We ran r²SCAN + SOC on conduction-band electrons in ordered MgGeAs$_{1.5}$P$_{0.5}$ in C2 and found that its highest power factor over relaxation time (with a coefficient of at least 100 microvolt per K, 300 K) is 24 ×10¹⁰ W/(m K² s).